Simulation summary

formula, space group, theory, result
TeOF2, Pnna, r²SCAN+rVV10, NN Te–O separation 1.93 angstrom; NN Te–F separation 2.01 angstrom
La₆Fe₂Cu, No. 71, r²SCAN, Fe–Fe nearest-neighbor distance 2.25 angstrom; NN La–Fe separation 2.90 angstrom; NN La–Cu separation 3.11 angstrom